According to HSE06@PBE, a freestanding sheet of InSe has a conduction band minimum below the vacuum level of 4.0 eV.
At the HSE06@PBE level, MgCd5S3Se3 in P3m1 (-1.5% biaxial strain in the (0001) plane) shows a calculated direct band gap of 1.602 eV.